First-principles data

Q: What does ωB97M-V//r²SCAN+rVV10 give for the reaction Mg* + 2 Cl* + 2 HI(g) → Mg vacancy + MgI2(g) + 2 HCl(g) at a top Mg atom (originally bonded to 5 Cl) on (10-14) surface of MgCl2 (1.56 nm² supercell) (remark: r2SCAN+rVV10 missed its lab check on which materials etch)?
A: The overall reaction energy per atom removed is 3.26 eV.

Q: What does RPBE//r²SCAN+rVV10 give for the reaction Zn* + 2 HCl(g) + PEt3(g) → Zn vacancy holding 2 H + ZnCl2(PEt3)(g) at a top Zn atom (originally bonded to 3 O) on bare wurtzite ZnO(10-10) (1.34 nm² cell) (remark: not checked against measurements)?
A: The overall reaction energy per atom removed is -2.40 eV.

Task: estimate the rev-vdW-DF2//r²SCAN+rVV10 result for the etch reaction ZrF4(s) + 4 C2H6(g) → Zr(C2H5)4(g) + 4 HF(g) of ZrF4 (bulk) [C2/c] (remark: only r2SCAN+rVV10 has a lab check's verdict).
Answer: overall reaction energy per atom removed 11.98 eV

Q: What does rev-vdW-DF2//r²SCAN+rVV10 give for the reaction Al* + 3 F* + 3 CH3OH(g) → Al vacancy + Al(OCH3)3(g) + 3 HF(g) at a top Al atom (originally bonded to 3 F and 3 O) on F-terminated α-Al2O3(0001) (10.2 F/nm²) (1.37 nm² cell of a rebuilt version of the surface) (remark: r2SCAN+rVV10 missed its lab check on which materials etch; the starting site has a lower form; the surface has many rebuilt forms, and lower ones may exist)?
A: The overall reaction energy per atom removed is 5.51 eV.

Task: estimate the rev-vdW-DF2//r²SCAN+rVV10 result for the etch reaction LaF3(s) + 3 HNMe2(g) → La(NMe2)3(g) + 3 HF(g) of LaF3 (bulk) [P-3c1] (remark: only r2SCAN+rVV10 has a lab check's verdict).
Answer: overall reaction energy per atom removed 8.38 eV

Task: estimate the HSE06-D3(BJ)//r²SCAN+rVV10 result for the reaction Al* + 3 F* + N2H4(g) → Al vacancy + AlF3(N2H4)(g) at a top Al atom (originally bonded to 5 F) on α-AlF3(01-12) at its fivefold site (1.92 nm² cell) (remark: not checked against measurements).
Answer: overall reaction energy per atom removed 3.43 eV

Q: What does r²SCAN+rVV10 give for the reaction Hf* + 4 Cl* + TMEDA(g) → Hf vacancy + HfCl4(TMEDA)(g) (TMEDA = tetramethylethylenediamine) at a top Hf atom (originally bonded to 4 O and 3 Cl) on chlorinated monoclinic HfO2(-111), with 9.2 Cl per nm² (1.31 nm² cell) (remark: not checked against measurements; includes the strain of a crowded layer; may include a rearrangement of the surface)?
A: The overall reaction energy per atom removed is -0.36 eV.

Q: What does rev-vdW-DF2//r²SCAN+rVV10 give for the reaction Zr* + 4 F* + 2 SiBr4(g) → Zr vacancy + ZrF2Br2(g) + 2 SiFBr3(g) at a top Zr atom (originally bonded to already come out onto the surface, 6.4 Å from its site, and has 6 F) on m-ZrO2(-111) fluorinated to 18.0 F per nm² (1.33 nm² cell of a rebuilt version of the surface) (remark: r2SCAN+rVV10 missed its lab check on which materials etch; the surface has many rebuilt forms, and lower ones may exist; the surface is metastable, as it has a lower form)?
A: The overall reaction energy per atom removed is 1.50 eV.

Q: What does rev-vdW-DF2//r²SCAN+rVV10 give for the reaction Ga* + 3 F* + 3 CH4(g) → Ga(CH3)3(g) + 3 HF(g) at the added Ga atom (originally bonded to 6 F) on GaF3(01-12) with one added GaF3 unit (2.01 nm² cell) (remark: r2SCAN+rVV10 missed its lab check on which materials etch)?
A: The overall reaction energy per atom removed is 5.00 eV.

Task: estimate the HSE06-D3(BJ)//r²SCAN+rVV10 result for the reaction Cd* + 2 F* + CH3COOH(g) → Cd vacancy + CdF(CH3COO)(g) + HF(g) at a top Cd atom (originally bonded to 7 F) on (111) surface of CdF2 (1.50 nm² supercell) (remark: r2SCAN+rVV10 missed its lab check on which materials etch).
Answer: overall reaction energy per atom removed 3.88 eV

Task: estimate the r²SCAN+rVV10 result for the reaction Co* + 2 Cl* + NH3(g) → Co vacancy + CoCl2(NH3)(g) at a top Co atom (originally bonded to 5 Cl) on (10-14) surface of CoCl2 (1.49 nm² supercell) (remark: not checked against measurements).
Answer: overall reaction energy per atom removed 1.61 eV

Q: What does ωB97M-V//r²SCAN+rVV10 give for the reaction Sn* + 4 F* + H(Me2amd)(g) → Sn vacancy + SnF3(Me2amd)(g) + HF(g) (Me2amd = N,N'-dimethylacetamidinate) at a top Sn atom (originally bonded to 6 F) on (001) surface of SnF4 (1.65 nm² supercell) (remark: r2SCAN+rVV10 missed its lab check on which materials etch)?
A: The overall reaction energy per atom removed is 3.65 eV.

Q: What does RPBE//r²SCAN+rVV10 give for the reaction Pb* + 2 F* + Sn(acac)2(g) → Pb vacancy + PbF(acac)(g) + SnF(acac)(g) at a top Pb atom (originally bonded to 7 F) on β-PbF2(111) (1.35 nm² cell) (remark: r2SCAN+rVV10 missed its lab check on which materials etch; the vacancy's form may be peculiar to r2SCAN+rVV10)?
A: The overall reaction energy per atom removed is 2.25 eV.

Q: What does rev-vdW-DF2//r²SCAN+rVV10 give for the reaction Ga* + 3 F* + 3 Si(CH3)3(OCH3)(g) → Ga vacancy + Ga(OCH3)3(g) + 3 SiF(CH3)3(g) at a top Ga atom (originally bonded to 3 F and 2 O) on fluorinated β-Ga2O3(010), with 11.6 F per nm² (1.37 nm² cell) (remark: r2SCAN+rVV10 missed its lab check on which materials etch; the surface is metastable, as it has a lower form)?
A: The overall reaction energy per atom removed is 3.21 eV.

Q: What does RPBE//r²SCAN+rVV10 give for the reaction Ni* + 2 Cl* + 2 Hacac(g) → Ni(acac)2(g) + 2 HCl(g) at the added Ni atom (originally bonded to 4 Cl) on NiCl2(10-14) with one added NiCl2 unit (1.44 nm² cell) (remark: r2SCAN+rVV10 missed its lab check on which materials etch; another spin state is close in energy; its electronic state is in doubt)?
A: The overall reaction energy per atom removed is -0.09 eV.

Q: What does r²SCAN+rVV10 give for the reaction Ni* + 2 Hhfac(g) → Ni vacancy holding 2 H + Ni(hfac)2(g) at a top Ni atom (originally bonded to 5 O) on bare NiO(100) (1.38 nm² cell) (remark: this method missed its lab check on which materials etch; a structure isn't fully relaxed; another spin state is close in energy)?
A: The overall reaction energy per atom removed is -0.24 eV.